Simulation summary

According to DFT (PBEsol), the (100) ordered NbAs0.5P0.5 surface (Imm2) (8.4 Å thick layer) has an average nearest-neighbor distance of 2.480 angstrom, a height difference between the highest and lowest nuclei in the film of 6.905 angstrom and a minimum interatomic distance of 2.353 angstrom. According to DFT (PBE), the (11-20) surface of rhombohedral Bi (R-3m) (6.9 Å film) has an average nearest-neighbor distance of 2.959 angstrom, a height difference between the highest and lowest nuclei in the film of 4.309 angstrom and a minimum interatomic distance of 2.864 angstrom. At the DFT (PBEsol) level, the (001) palladium diantimonide surface (Pa-3) (6.5 Å thick layer) shows an average nearest-neighbor distance of 2.561 angstrom, a height difference between the highest and lowest nuclei in the film of 4.373 angstrom and a minimum interatomic distance of 2.557 angstrom. At the DFT (PBE) level, the (001) HfPdSi surface (Pnma) (3.8 Å thick layer) shows an average nearest-neighbor distance of 2.491 angstrom, a height difference between the highest and lowest nuclei in the film of 2.189 angstrom and a minimum interatomic distance of 2.385 angstrom. At the DFT (PBE) level, the (010) GaAl2As2P surface (Cm) (10.0 Å thick layer) shows an average nearest-neighbor distance of 2.398 angstrom, a height difference between the highest and lowest nuclei in the film of 8.537 angstrom and a minimum interatomic distance of 2.338 angstrom. At the DFT (PBEsol) level, the (100) CrCS surface (Pmn2_1) (4.3 Å thick layer) shows an average nearest-neighbor distance of 1.755 angstrom and a minimum interatomic distance of 1.685 angstrom. At the DFT (PBE) level, the (110) niobium nitride surface (I4_1md) (5.1 Å thick layer) shows an average nearest-neighbor distance of 2.122 angstrom, a height difference between the highest and lowest nuclei in the film of 4.031 angstrom and a minimum interatomic distance of 2.095 angstrom. At the DFT (PBE) level, the (0001) ilmenite zinc metastannate surface (14.3 Å thick layer) shows an average nearest-neighbor distance of 2.016 angstrom, a height difference between the highest and lowest nuclei in the film of 12.20 angstrom and a minimum interatomic distance of 1.909 angstrom. At the DFT (PBEsol) level, a film, in (110) orientation, of copper (about 11 Å thick, with silver in place of the outermost copper) shows an average nearest-neighbor distance of 2.505 angstrom, an out-of-plane distance between the outermost atoms of 10.48 angstrom and a distance from a substituted site to the nearest host atom in the film of 2.641 angstrom. According to r2SCAN meta-GGA, the (11-20) rosiaite-type calcium metaantimonate surface (8.0 Å thick layer) has an average nearest-neighbor distance of 1.983 angstrom, a height difference between the highest and lowest nuclei in the film of 7.197 angstrom and a minimum interatomic distance of 1.850 angstrom. According to DFT (PBEsol), a film, in (110) orientation, of aluminum arsenide (about 14 Å thick, with nitrogen in place of the outermost arsenic) has an average nearest-neighbor distance of 2.234 angstrom, an out-of-plane distance between the outermost atoms of 10.63 angstrom and a distance from a substituted site to the nearest host atom in the film of 1.858 angstrom. At the DFT (PBE) level, the (110) gallium antimonide surface (11.0 Å thick layer) shows an average nearest-neighbor distance of 2.676 angstrom, a height difference between the highest and lowest nuclei in the film of 9.297 angstrom and a minimum interatomic distance of 2.657 angstrom. At the r2SCAN meta-GGA level, the (001) surface of TiNbN2 (I41/amd) (10.7 Å film) shows an average nearest-neighbor distance of 2.106 angstrom, a height difference between the highest and lowest nuclei in the film of 8.935 angstrom and a minimum interatomic distance of 1.989 angstrom. According to DFT (PBE), a film, in (110) orientation, of indium antimonide (about 9 Å thick, with arsenic in place of the outermost antimony) has an average nearest-neighbor distance of 2.743 angstrom, an out-of-plane distance between the outermost atoms of 7.139 angstrom and a distance from a substituted site to the nearest host atom in the film of 2.687 angstrom. At the DFT (PBE) level, a film, in (100) orientation, of Ta3B2 (about 9 Å thick, with molybdenum in place of the outermost tantalum) shows an average nearest-neighbor distance of 2.160 angstrom, an out-of-plane distance between the outermost atoms of 7.851 angstrom and a distance from a substituted site to the nearest host atom in the film of 2.254 angstrom. According to DFT (PBE), a film, in (11-20) orientation, of Si5C (parent-cubic {110} orientation, thickness of about 7 Å, with replacement of the outermost silicon by germanium) has an average nearest-neighbor distance of 2.122 angstrom, an out-of-plane distance between the outermost atoms of 6.768 angstrom and a distance from a substituted site to the nearest host atom in the film of 2.428 angstrom. At the DFT (PBEsol) level, the (11-20) GaAlPSb surface (P3m1) (4.1 Å thick layer) shows an average nearest-neighbor distance of 2.376 angstrom, a height difference between the highest and lowest nuclei in the film of 3.006 angstrom and a minimum interatomic distance of 2.287 angstrom. According to DFT (PBE), the (010) CoWP surface (Pnma) (3.8 Å thick layer) has an average nearest-neighbor distance of 2.296 angstrom, a height difference between the highest and lowest nuclei in the film of 2.243 angstrom and a minimum interatomic distance of 2.197 angstrom. At the DFT (PBE) level, the (010) surface of Ni2SiGe (Pmc21) (17.3 Å film) shows an average nearest-neighbor distance of 2.309 angstrom, a height difference between the highest and lowest nuclei in the film of 15.83 angstrom and a minimum interatomic distance of 2.229 angstrom. According to r2SCAN meta-GGA, the (100) Pb2SnSe3 surface (Immm) (6.4 Å thick layer) has an average nearest-neighbor distance of 2.899 angstrom, a height difference between the highest and lowest nuclei in the film of 4.235 angstrom and a minimum interatomic distance of 2.765 angstrom. At the DFT (PBE) level, the (100) surface of Cs2ZrPAs (Immm) (5.2 Å film) shows an average nearest-neighbor distance of 2.888 angstrom, a height difference between the highest and lowest nuclei in the film of 4.371 angstrom and a minimum interatomic distance of 2.351 angstrom. At the DFT-LDA level, the (11-20) AlIr surface (R-3m) (5.6 Å thick layer) shows an average nearest-neighbor distance of 2.509 angstrom, a height difference between the highest and lowest nuclei in the film of 4.396 angstrom and a minimum interatomic distance of 2.474 angstrom. At the DFT (PBEsol) level, the (11-20) Zn2PI surface (P3m1) (6.1 Å thick layer) shows an average nearest-neighbor distance of 2.357 angstrom, a height difference between the highest and lowest nuclei in the film of 4.440 angstrom and a minimum interatomic distance of 2.227 angstrom. According to DFT (PBE), the (010) monoclinic hafnia surface (7.8 Å thick layer) has an average nearest-neighbor distance of 2.023 angstrom, a height difference between the highest and lowest nuclei in the film of 6.777 angstrom and a minimum interatomic distance of 1.928 angstrom.